1. Li2ClBr (P4/mmm), (110) surface, 21.4 Å film: PBEsol ionisation energy 6.74 eV
2. cubic CoGe, neutral Ge antisite on the Co site (Ge_Co), 32 atoms per supercell: PBEsol (remark: doubtful: the result may have an error that comes from the set-up or the analysis) average nearest-neighbor outward relaxation at the defect site 0.051 Å
3. (010) Nb2AsP surface (Imm2, No. 44), 6.8 Å thick layer: PBE work function Φ 4.61 eV
4. Na4CuPdF8 (P-1), neutral F vacancy (site 3 of 4), 28-atom cell: PBEsol cell spin magnetic moment 3 μ_B, maximum local spin moment 0.679 μ_B
5. (11-20) wurtzite AlAs surface (P63mc, No. 186), 12.0 Å thick layer: PBEsol ionisation energy 5.43 eV [expt.: AlAs (F-43m): ionisation energy = 6 eV]
6. (11-20) CdZnSSe surface (R3m, No. 160), 4.0 Å thick layer: r²SCAN electron affinity χ 3.53 eV
7. (11-20) ZnGeN2 surface (R3m, No. 160), 9.7 Å thick layer: PBE ionisation energy 5.36 eV
8. Sn3SSe5 (P3m1, No. 156), neutral Se monovacancy (V_Se) (site 5 of 5), 36-atom supercell, referenced to the pure elements: PBE+D3(BJ) (remark: doubtful) E_form 1.26 eV
9. HfZrTi2Si8 (Cm, No. 8): r2SCAN+SOC near-Fermi-level density of states (DOS, window half-width ≈ 0.4 eV) 0.256 states/eV per atom
10. MoReSe4 (Cm, No. 8), 2D sheet, layer count 2: PBE+D3(BJ) energy of cleavage 0.60 J m⁻²
11. L12 AuCu3 (Pm-3m, No. 221), neutral Cu monovacancy (V_Cu), 32-atom simulation cell, Cu-rich chemical potentials: PBEsol E_form 0.94 eV
12. (100) CsCrCl3 surface (C2/m, No. 12), 12.4 Å thick layer: PBEsol (remark: not the ground state) ionisation energy 3.10 eV
13. (100) CoNiGeSi surface (P21, No. 4), 13.5 Å thick layer: PBE near-Fermi-level density of states (DOS, window half-width ≈ 0.2 eV) 0.526 states/eV per atom
14. GeSi2C2Sn (P3m1, No. 156), Bi substituting for Si (Bi_Si) (next to 4 C), substitution level 1/8: r²SCAN near-Fermi-level density of states (DOS, window half-width ≈ 0.4 eV) 0.126 states/eV per atom
15. WTiMo2Te8 (P3m1, No. 156), neutral Te monovacancy (V_Te) (site 8 of 8), 36-atom supercell, referenced to the pure elements: vdW-DF-C09 (remark: doubtful: it includes the strain energy of another functional's geometry) E_form 2.70 eV
16. Ga5Al3Se6S2 (P3m1, No. 156): PBE+D3(BJ) a-axis lattice constant 3.711 Å, c 31.84 Å